Calculated properties

DFT-PBEsol run on cubic rubidium tantalate finished: bulk modulus B = 200 GPa
DFT-r2SCAN run on YZrRe4 (P63mc), (10-11) surface finished: γ_surf = 2.7 J/m^2
DFT-HSE06 run on monoclinic CuMg2O3 (C2/m) finished: magnetic moment = 0.0 Bohr magnetons per atom
r²SCAN+rVV10 run on cubic MgAl6As4Se4 (F-43m) finished: bulk modulus B = 61 GPa
an optimally tuned hybrid run on orthorhombic TbMgAlTe4 (Pnma) (remark: 4f levels left out) finished: calculated bandgap = 2.3 eV
r²SCAN+rVV10 run on triclinic Hf3ZrO8 (P-1) finished: shear modulus of elasticity = 102 GPa, E = 258 GPa
DFT-r2SCAN run on triclinic In4Hf3O12 (P-1) finished: density ρ = 8.44 g cm⁻³, ΔE vs. competing phases = 56 meV atom⁻¹, E_coh per atom = 6.02 eV/atom
DFT-HSE06 run on tetragonal Th3GeO8 (I-42m) finished: magnetic moment = 0.0 Bohr magnetons per atom
DFT-r2SCAN run on Cu4S3 (P-3m1) finished: mean atomic volume = 16 Å³ per atom
DFT-r2SCAN run on (101) tetragonal Ta2Ir2GaAs surface (I-42d) (remark: may be polar) finished: γ_surf = 2.5 J/m^2
RPA, on RPBE's structures run on (001) monoclinic Ta3AuC2Sb surface (P21/m), sites: 1 finished: ΔE_H* (RPA) = 0.48 eV
DFT-r2SCAN run on tetragonal CeBiHf6Si8O32 (I-42m) finished: bulk modulus B = 217 GPa
DFT-r2SCAN run on (10-13) hexagonal ScWC2 surface (P63/mmc) finished: γ_surf = 2.3 J/m^2
r²SCAN+rVV10 run on monoclinic AgCd3InTeSe4 (Cm) finished: magnetic moment = 0.0 Bohr magnetons per atom
DFT-r2SCAN run on monoclinic AgAlP2S6 (C2) finished: shear modulus of elasticity = 15 GPa, E = 38 GPa
DFT-r2SCAN run on orthorhombic Mg2In12Sn10PTe23 (Imm2) finished: mean atomic volume = 30 Å³ per atom